First-principles data

Q: What does r²SCAN on HSE06 geometries give for a carbon-on-oxygen substitution in cassiterite (SnO₂) (charge +3, spin 1/2, about C1 symmetry, nucleus: Sn with 5 O at 2.00 to 2.04 Å, 2.81 Å from the atom with the most spin) (remark: this charge is never the stable one; a lower, rearranged state exists; the isotropic part lacks core polarization)?
A: The isotropic ¹¹⁹Sn hyperfine coupling a is -466 MHz and the axial ¹¹⁹Sn hyperfine coupling b (A∥ = a + 2b) is -36.1 MHz.